First-principles data

[RPBE//r2SCAN+rVV10] α-cristobalite SiO2(101) with 4.9 NH2 per nm², etch step (*O)2SiF2 + HCl(g) → (*O)SiClF2 + *OH (HCl breaking the Si-O back bond; once the site has reacted with 1 HF), 1.63 nm² cell (remark: r2SCAN+rVV10 missed its lab check on barriers; the surface is metastable, as it has a lower form): transition-state energy (relative to the separated reactants) = 1.45 eV, reverse barrier (from an intermediate) = 0.48 eV
[HSE06-D3(BJ)//r2SCAN+rVV10 with a ωB97M-V cluster correction] Si0.5Ge0.5(100)-(2×1) with its dimer atoms each bearing one Cl, etch step (*Ge)2(*GeCl)SiCl + Cl(g) → (*Ge)(*GeCl)SiCl2 + *Ge• (Cl• breaking the Si-Ge back bond, from the Si side), at a site where one Si atom starts bonded to Cl at 2.04, Ge at 2.38, Ge at 2.39, Ge at 2.46 Å, 1.22 nm² cell (remark: r2SCAN+rVV10 missed its lab check on barriers; one random arrangement of the alloy; semilocal DFT tends to lower or remove radicals' barriers; the saddle may be that of another motion; without the halogen atom's spin-orbit coupling): transition-state energy (relative to the separated reactants) = -0.18 eV
[r2SCAN on r2SCAN+rVV10 geometries] Si52N56H16 supercell representing Si-rich amorphous SiN:H with 13 at% H, reaction Si-H + H2 → Si-H + H2 of one molecule with one Si-H bond, at one 1.49 Å bond picked as typical, with the attacked Si bonded to 1 H, 1 N and 2 Si, and the leaving H to 1 Si (remark: barely checked against measurements; the glass is a bond-switching model; other bonds change too; probably about 0.2 eV too low, to judge by coupled cluster on molecules): transition-state energy (relative to the free gas and the empty glass) = 2.62 eV, activation barrier (from the molecule's lowest state beside the bond) = 2.09 eV
[PBE0-D3(BJ) on r2SCAN+rVV10 geometries] hydrogenated amorphous SiCN with 21 atomic percent hydrogen (simulated as Si46N32C26H28), reaction Si-N + HCl → Si-Cl + H-N of one molecule with one Si-N bond, mean over 2 typical bonds (remark: barely checked against measurements; the glass is a bond-switching model; this glass's gap and easiest reactions may be those of defects; probably about 0.2 eV too low, to judge by coupled cluster on molecules; many such bonds gave no path; the molecule may have easier ways to react; at some sites the attacked bond doesn't fully break): transition-state energy (relative to the free gas and the empty glass) = 0.73 eV, activation barrier (from the molecule's lowest state beside the bond) = 0.63 eV
[PBE0-D3(BJ) on r2SCAN+rVV10 geometries] non-crystalline TeO2, reaction Te-O + HF → Te-F + H-O of one molecule with one Te-O bond, lowest found in a search over such bonds (remark: barely checked against measurements; a learned potential made the glass; probably about 0.2 eV too low, to judge by coupled cluster on molecules; the molecule may have easier ways to react): transition-state energy (relative to the free gas and the empty glass) = -0.14 eV
[r2SCAN+rVV10] non-crystalline MgSiO3, reaction Si-O + HBr → Si-Br + H-O of one molecule with one Si-O bond, lowest found in a search over such bonds (remark: barely checked against measurements; a learned potential made the glass; probably about 0.2 eV too low, to judge by coupled cluster on molecules; the search is unsure in glasses with a metal; the molecule may have easier ways to react; a higher saddle may lie on the way): transition-state energy (relative to the free gas and the empty glass) = 1.06 eV
[r2SCAN+rVV10] amorphous SiO2 (OH/Si = 1/6, modeled as Si36O75H6), reaction Si-O + H2S → Si-SH + H-O of one molecule with one Si-O bond, at one 1.61 Å bond picked as typical, with the attacked Si bonded to 4 O, and the leaving O to 2 Si at an angle of 156° to the bond (remark: barely checked against measurements; the glass is a bond-switching model; probably about 0.2 eV too low, to judge by coupled cluster on molecules): transition-state energy (relative to the free gas and the empty glass) = 2.25 eV, activation barrier (from the molecule's lowest state beside the bond) = 2.47 eV
[r2SCAN+rVV10] a-SiOC (9 at.% C, H-free, Si42C10O64 supercell), reaction Si-O + CH3OH → Si-OCH3 + H-O of one molecule with one Si-O bond, mean over 3 typical bonds (remark: barely checked against measurements; the glass is a bond-switching model; probably about 0.2 eV too low, to judge by coupled cluster on molecules): transition-state energy (relative to the free gas and the empty glass) = 1.62 eV
[r2SCAN+rVV10] a-Si:H with C_H = 10 at.% (simulation cell: H12Si108), reaction Si-Si + HBr → Si-Br + H-Si of one molecule with one Si-Si bond, at one 2.29 Å bond picked as typical, with the attacked Si bonded to 1 H and 3 Si, and the leaving Si to 4 Si at angles of 103°, 113° and 123° to the bond (remark: barely checked against measurements; a learned potential made the glass; some cells of the glass have a lower form; probably about 0.2 eV too low, to judge by coupled cluster on molecules; the attacked bond doesn't fully break): transition-state energy (relative to the free gas and the empty glass) = 1.19 eV
[rev-vdW-DF2//r2SCAN+rVV10] Br-terminated Ge(100)-(2×1), one Br per dimer atom, etch step (*Ge)2(*GeBr)GeBr + Cl(g) → (*Ge)2GeBrCl + *GeBr• (Cl• breaking the Ge-Ge dimer bond), 1.28 nm² cell (remark: r2SCAN+rVV10 missed its lab check on barriers; a barrierless path may exist; semilocal DFT tends to lower or remove radicals' barriers; without the halogen atom's spin-orbit coupling): transition-state energy (relative to the separated reactants) = -1.40 eV
[PBE0-D3(BJ) on r2SCAN+rVV10 geometries] non-crystalline WO3, reaction W-O + HF → W-F + H-O of one molecule with one W-O bond, lowest found in a search over such bonds (remark: barely checked against measurements; a learned potential made the glass; its cells are open ones, with large voids; probably about 0.2 eV too low, to judge by coupled cluster on molecules; the search is unsure in glasses with a metal; the molecule may have easier ways to react; the attacked bond doesn't fully break; a higher saddle may lie on the way): transition-state energy (relative to the free gas and the empty glass) = -0.31 eV
[r2SCAN on r2SCAN+rVV10 geometries] non-crystalline Y2Si2O7, reaction Si-O + HF → Si-F + H-O of one molecule with one Si-O bond, mean over 2 typical bonds (remark: barely checked against measurements; a learned potential made the glass; probably about 0.2 eV too low, to judge by coupled cluster on molecules; the search is unsure in glasses with a metal; many such bonds gave no path; at some sites a higher saddle may lie on the way; at some sites the H passes by way of another atom): transition-state energy (relative to the free gas and the empty glass) = 1.42 eV